Crystal	Space group	Theory	Formation energy [eV per atom]	measured
CuGe2Sb2	P-3m1	r²SCAN+rVV10	0.04	-
TiYLaO5	P2_1/c	r²SCAN+rVV10	-3.75	-
Sn5Si	P2/m	r2SCAN meta-GGA	0.06	-
ordered Co2Ge0.5Si0.5	P3m1	r2SCAN meta-GGA	-0.14	-
WMg2Se5	P-1	r²SCAN+rVV10	-0.90	-
FeSi3	Cmcm	r2SCAN meta-GGA	-0.09	-
Mo2Zn3N4	R3m	r2SCAN meta-GGA	-0.31	-
CuBS2	P6_3/m	r2SCAN meta-GGA	-0.38	-
CuLiNaOF2	P1	r2SCAN meta-GGA	-2.24	-
C3Sb4	P321	r²SCAN+rVV10	0.03	-
Ga2NiSb3	Pm	r²SCAN+rVV10	-0.16	-
RuY3Sb4	Pmc2_1	r²SCAN+rVV10	-1.05	-
Cu2AgPO4	P1	r²SCAN+rVV10	-1.34	-
AlInSrO4	P1	r2SCAN meta-GGA	-2.67	-
Co2B6O12F3N	P3	r²SCAN+U+rVV10	-2.16	-
Cr7SbO12	R-3	r²SCAN+U+rVV10	-2.26	-
Be2Si	Fm-3m	r2SCAN meta-GGA	0.25	-
W3C2	Pm	r2SCAN meta-GGA	-0.07	-
Zn2CuO3	Pm	r2SCAN meta-GGA	-1.31	-
BaMo2O6	P-1	r2SCAN meta-GGA	-2.48	-
Fe2NiO4	C2/m	r²SCAN+U	-1.57	Fe2NiO4 (trevorite, Fd-3m): formation enthalpy -1070.5 kJ/mol (298 K)
GaBN2	Pna2_1	r2SCAN meta-GGA	-0.81	-
RuYO6Cl	P1	r²SCAN+rVV10	-1.54	-
Bi3SbTe6	Pm	r²SCAN+rVV10	-0.23	-
WZr2N4	P6_3/mmc	r2SCAN meta-GGA	-1.27	-
Hf2PS2	P-3m1	r²SCAN+rVV10	-1.62	-
RuAu2O3	P6/mmm	r2SCAN meta-GGA	-0.44	-
AlPdMn	P4/mmm	r2SCAN meta-GGA	-0.55	-
Sc3GaN4	Pmn21	r2SCAN meta-GGA	-1.77	-
RuSiO6	P-1	r²SCAN+U+rVV10	-1.49	-
AgGeSiTe4	P2/c	r²SCAN+rVV10	-0.06	-
CaZrB2O6	R-3	r2SCAN meta-GGA	-3.17	-